monoclinic Hg8CdMgS8Se2 [C2, #5]; DFT-HSE06 (remark: doubtful: it includes the strain energy of another functional's geometry); mixing energy relative to MgHg4S4Se and CdHg4S4Se in the Imm2 structure: 0.252 meV atom⁻¹